| Compound | Symmetry | System | Theory | Remark | Result |
|---|---|---|---|---|---|
| B2 YZn | Pm-3m | - | DFT-r2SCAN | - | average DOS within approximately ±0.4 eV of the Fermi level 0.784 states/eV per atom |
| GeS2 | P42/nmc | Pt substituting for Ge, 1 in 8 | DFT (LDA) | doubtful | imaginary part of the refractive index at 193 nm 1.939 |
| intermetallic Mg2ScSn3 (100) | Cmmm | 4.5 Å film | DFT-PBEsol | - | electron work function 3.8 eV |
| Sn2MgCaP4O16 | C2/m | - | DFT-HSE06 | - | optical absorption threshold at 10 per micron 6.656 eV; reflectance at 589 nm 5.959 %; refractive index at 589 nm 1.646; imaginary part of the refractive index at 589 nm 0.000; refractive index at 193 nm 1.936; imaginary part of the refractive index at 193 nm 0.065 |
| MgHfN2 | R-3m | - | HSE03 | - | calculated E_g 2.0 eV |
| Al4Sb3P | Imma | - | r2SCAN+rVV10 | doubtful: it includes the strain energy of another functional's geometry | enthalpy of formation -0.2 eV/atom |
| AlInPAs | P-4m2 | - | DFT-r2SCAN | - | a-axis lattice constant 4.087 Å; unit-cell edge length c 11.58 Å |
| intermetallic FeCo5 | - | (010)-oriented film, about 10 Å thick, with Ni for the outermost Co | DFT-HSE06 | - | average DOS within approximately ±0.2 eV of the Fermi level 0.325 states/eV per atom; near-E_F spin polarization -58.40 %; largest local magnetic moment (spin contribution) 3.212 μ_B |
| intermetallic HfNb2Ga2 | P4/mbm | - | DFT-HSE06 | - | calculated E_g 0.0 eV |
| Ag3ScAsPO8 | Cm | - | SevenNet-l3i5 (machine-learned potential) | - | Γ-point frequency of the computational cell's topmost phonon branch 1026 cm-1 |
| scandium indium nitride Sc2InN | Cmcm | neutral vacant nitrogen site, 32-atom cell | DFT-HSE06 | - | average DOS within approximately ±0.4 eV of the Fermi level 0.474 states/eV per atom |
| calcium magnesium cobalt oxide CaMgCo3O8 | Cm | - | DFT-r2SCAN | - | enthalpy of formation -1.8 eV/atom |
| InTaO4 | Pnc2 | Hg substituting for In, 1 in 4 | v2-sregTM | - | cell spin magnetic moment 0.999 μ_B; largest local magnetic moment (spin contribution) 0.216 μ_B |
| SnCd6Si5P9As3 | P1 | middle pair | DFT-HSE06 | - | a-axis lattice constant 10.60 Å; unit cell dimension b 10.62 Å; unit-cell edge length c 11.61 Å; shortest Sn–Sn distance 5.743 Å |
| intermetallic TaIr | Pmma | substitutional platinum on the iridium site (site 2 of 2), 1 in 12 | DFT-r2SCAN | - | average DOS within approximately ±0.4 eV of the Fermi level 0.703 states/eV per atom |
| MoW3Se3Te5 | P3m1 | substitutional platinum on the tungsten site (next to 6 Se), 1 in 9 | r2SCAN+rVV10 | - | a-axis lattice constant 3.492 Å; unit-cell edge length c 27.46 Å; average distance from the impurity site to the 6 nearest atoms 2.599 Å; change in average atomic volume 2.158 % |